cubic Bi2O3 (bismuth(III) oxide) (No. 227), no spin by HSE06 -> calculated least direct gap 4.37 eV, density 8.31 g/cm³ [experiment: Bi2O3 (α (bismite), P21/c): density = 9.371 g/cm³ (298 K, X-ray density); Bi2O3 (β, tetragonal, P-421c): band gap = 2.58 eV]
Zn2In2Se5 (P3m1) by r²SCAN+U+rVV10 -> magnetic moment 0.0 μB/atom
triclinic Ga13 In2 O24 Rh1 (No. 2) by r²SCANh -> formation energy -2.0 eV/atom
tetragonal F25 Li2 Mg22 N7 (No. 123) by r²SCAN+rVV10 -> volume 10 Å³/atom
tetragonal Ag1 Cu1 Ti2 (No. 129) by r2SCAN -> density 7.08 g/cm³, energy above competing phases 12 meV/atom, cohesive energy 4.12 eV/atom, states at Fermi level 0.48 per eV per atom
monoclinic Ca1 O5 Pb1 Si1 (No. 15) by r2SCAN -> density 5.67 g/cm³, energy above competing phases 25 meV/atom, cohesive energy 5.36 eV/atom
tetragonal Mo1 Na3 O5 (No. 129) by r²SCAN+U (remark: the magnetic order is undecided) -> magnetic moment 0.1 μB/atom
anti-CdI2-type disilver fluoride by r²SCAN, with the LDA for the positron -> positron lifetime in the perfect crystal 135 ps